{"compound": "rubidium yttrium mercury bromide (RbYHgBr6)", "space_group": "P-31c", "method": "r2SCAN+rVV10", "nearest neighbours (Y–Br) [Å]": 2.80, "nearest neighbours (Hg–Br) [Å]": 2.82, "nearest neighbours (Rb–Br) [Å]": 3.37}